- CaY2Ir6 (I41/amd): PBE formation energy from the elements -0.70 eV per atom
- Si4H9Cl5 (P1): r2SCAN+D4 formation energy from the elements -0.43 eV per atom
- Cs₃Co₂Al₄F₂₁ (No. 20): r2SCAN+rVV10 formation energy from the elements -3.30 eV per atom
- Sr₃Fe₄O₈Cl₂ (No. 148): PBE formation energy from the elements -1.95 eV per atom
- Rb₃V₂Br₉ (No. 194): r2SCAN+U+rVV10 formation energy from the elements -1.50 eV per atom
- cubic Laves phase LuCo2 (Fd-3m): r2SCAN formation energy from the elements -0.20 eV per atom
- LiAgSnF₆ (No. 7): r2SCAN formation energy from the elements -2.51 eV per atom
- Zr₅AgIn₃ (No. 193): r2SCAN formation energy from the elements -0.31 eV per atom
- Sc₃Os₃Cu₂Be (No. 74): r2SCAN formation energy from the elements -0.37 eV per atom
- MgV(BO₃)₂ (No. 148): r2SCAN+U formation energy from the elements -2.71 eV per atom
- BaNi₃O₆ (No. 12): r2SCAN+U formation energy from the elements -1.41 eV per atom
- ZrIr₂Cu (No. 139): r2SCAN formation energy from the elements -0.49 eV per atom
- AgPb2Br5 (C2/c): PBE formation energy from the elements -0.77 eV per atom
- lithium superoxide (LiO₂) (No. 166): r2SCAN formation energy from the elements -0.99 eV per atom
- Ca₄Fe₂Ti₂O₁₁ (No. 9): r2SCAN formation energy from the elements -2.95 eV per atom
- lithium hydrogen selenide (LiHSe) (No. 148): PBE formation energy from the elements -0.64 eV per atom
- K₂Ca₃Ge₈ (No. 12): r2SCAN formation energy from the elements -0.40 eV per atom
- As₂TeSe₂ (No. 5): rev-vdW-DF2 formation energy from the elements -0.05 eV per atom
- RuBeSi (No. 63): r2SCAN formation energy from the elements -0.56 eV per atom
- UPdAs (C2/m): r2SCAN formation energy from the elements -0.91 eV per atom
- YWO₄ (No. 2): r2SCANh formation energy from the elements -2.91 eV per atom
- Mg₂Cu₂ZnSi (No. 40): r2SCAN formation energy from the elements -0.20 eV per atom
- PbZrF₈ (No. 7): r2SCAN+rVV10 formation energy from the elements -3.09 eV per atom
- potassium auride (KAu) (No. 194): r2SCAN formation energy from the elements -0.22 eV per atom